{"compound": "Cl_O in amorphous In-Ga oxide (In:Ga = 3:1)", "system": "in place of an O atom that was bonded to two Ga (1.89, 1.98 Å) and two In (2.15, 2.45 Å)", "method": "HSE06 (relaxed in HSE06)", "remark": "a learned potential made the glass; not checked against measurements; one site in one model; includes a lasting rearrangement of the glass", "Fermi level, counted upwards from the conduction band minimum, at which the ion takes two electrons and parts into a neutral O vacancy and a distant ion (charge +1) [eV]": 1.06}
{"compound": "O vacancy at the 180° domain wall on (100) in polar orthorhombic (Pca2₁) ZrO2", "system": "tetragonal component reversed, polar layers kept in register, charge 0, site (0.25, 0.25, 0.25) in fractional coordinates of the non-polar parent cell, O site coordination 4, 51 Å² of wall for each defect", "method": "PBEsol on r²SCAN+rVV10 geometries", "remark": "not checked against measurements", "trapping energy of the defect at the domain wall, positive if attractive [eV]": 0.119, "absolute domain-to-domain energy difference of the defect [eV]": 0.004}
{"compound": "bare tetragonal SrTiO3(001), TiO2-ended", "system": "ordered monolayer of the alcohol C18H38O (R-OH → RO* + H*, R = octadecyl, H* on a surface anion), surface density 4.95 molecules per nm², 3 in each cell", "method": "rev-vdW-DF2", "remark": "not checked against measurements; protons moved, so the layer isn't quite the equation's product", "per-molecule reaction energy ΔE_r (from the uncoated surface and gaseous reactant, ΔE_r < 0 favorable) [eV]": -2.80, "grafting energy per unit area from the vapour onto the ungrafted surface (negative = favourable) [eV/nm²]": -13.8}
{"compound": "wurtzite ZnO(0001) carrying 5.6 bridging OH groups per nm²", "system": "etch step *Zn + *OH + HF(g) + HF(g) → *Zn-F + HF(g) + H2O(g) (HF turning OH into H2O, with a second HF as the proton's relay), in-plane cell area of 1.08 nm²", "method": "HSE06-D3(BJ)//r²SCAN+rVV10", "remark": "not checked against measurements; a higher saddle may lie on the way; the polar slab has an unscreened field; the saddle covers only a later part of the step", "energy barrier measured from the path's initial state [eV]": 0.18, "barrier height relative to the separated reactants [eV]": -2.40, "maximum energy increase from any state to any later state along the reaction path, counting desorption [eV]": 2.16}
{"compound": "the reaction CH3CH2CH* → CH3CH2C* + H* on Rh(100)", "method": "rev-vdW-DF2", "remark": "not checked against measurements", "Δ_rE for separately adsorbed species [eV]": -0.78}
{"compound": "amorphous mixed oxide of indium, gallium and zinc in the atomic proportions 3:1:2", "system": "O atom (bonded to 1 In, 1 Ga and 1 Zn; to 1 In, 2 Ga and 1 Zn without the defect; 2.06 Å from the defect) at an O vacancy (charge +2; the missing O was bonded to 1 In, 1 Ga and 1 Zn; nearest metals Zn at 1.8 Å, Ga at 2.0 Å, In at 2.6 Å, In at 3.3 Å and In at 3.4 Å)", "method": "r²SCAN", "remark": "such values missed their lab check; a learned potential made the glass; the structure isn't a minimum in HSE06", "¹⁷O C_Q [MHz]": 6.39, "asymmetry parameter η of the electric field gradient tensor": 0.54}
{"compound": "wurtzite GaN", "space_group": "P63mc", "system": "F on N's site next to Fe on Ga's site, charge +2, spin 5/2, about Cs symmetry, nucleus: Ga with 4 N at 1.93 to 1.96 Å, 3.2 Å from the atom with the most spin, mean of 2 alike, the higher in isotropic coupling's size of 2 such", "method": "DD-PBE0 on HSE06 geometries", "remark": "the isotropic part lacks core polarization", "Fermi contact term for ⁶⁹Ga [MHz]": 7.87, "⁶⁹Ga anisotropic hyperfine parameter b (A∥ = a + 2b) [MHz]": 1.41}
{"compound": "4H-SiC", "system": "complex of Ti replacing Si and P replacing Si, lowest-energy structure taken separately for each charge", "method": "HSE06", "remark": "not checked against measurements", "defect relaxation volume in charge state +1 at E_F = E_VBM [Å3]": 2.4, "charge-state +1 relaxation volume, Fermi level pinned to the conduction band edge [Å3]": 2.8, "dΔE_f/dε for (001) in-plane biaxial strain (positive in tension), q = +1, ε_F = 0 at the VBM [meV/%]": -144, "lowest slope of formation energy vs. tensile strain among defect orientations, uniaxial stress along [100], charge +1, Fermi level at the valence band maximum [meV/%]": -77, "maximum strain derivative of the defect formation energy over orientations, uniaxial tension along [100], charge state +1, Fermi level at the VBM [meV/%]": -44}
{"compound": "clean Mo(110) surface", "system": "C atom (in C14H20HfO; bonded to 3 H and Hf, and to 2 Mo of the surface) of reacted Hf(MeCp)2Me(OMe) (rearranged), surface coverage 0.65 nm⁻²", "method": "PBEsol ΔSCF on r²SCAN+rVV10 geometries", "remark": "its lab check passed, but had no case like this; other products may be lower", "C 1s core-level binding energy (CLBE, Fermi-level reference, aligned to one measured peak) [eV]": 284.02}
{"compound": "aqueous conversion of [Ga(C3H4N2)3(H2O)3]³⁺ (octahedral, singlet, ligand bound by 3 ring N, protonated at ring N ×3) to [Ga(C3H4N2)3(H2O)2]³⁺ (trigonal bipyramidal, singlet, ligand bound by 3 ring N, protonated at ring N ×3)", "system": "balanced by liquid water; ligand, in any protonation state: imidazole", "method": "PBE0-D3(BJ)/SMD//B3LYP-D4 with no outer waters", "remark": "not checked against measurements", "standard Gibbs free energy change at 25 °C [kJ mol⁻¹]": 10.2}
{"compound": "CdI2-type HfS2", "system": "Co at an interstitial site", "method": "HSE06", "remark": "a lower state may be missing; less sure for a partly filled d or f shell; this method missed its lab check", "double donor level (2+/+) above E_v [eV]": 0.97, "double donor level (2+/+) below E_c [eV]": 0.89}
{"compound": "hydroxylated m-HfO2(-111) with 2.3 terminal and 2.3 bridging OH groups per nm²", "system": "band of the skeletal bend at N bonded to two C, Hf and Si (mixed with the skeletal bend at Si bonded to two C, N and O; Hf-O stretch of O bonded to Hf and Si; one mode per cell) at the reacting site after the step O-H* + SiMe2(NMe2)2 → O-SiMe2(NMe2)* + HNMe2, simulation cell of 1.3 nm²", "method": "rev-vdW-DF2", "remark": "not checked against measurements; the product may have lower forms", "IR intensity per cell from the dynamic dipole normal to the surface [km/mol]": 0.4}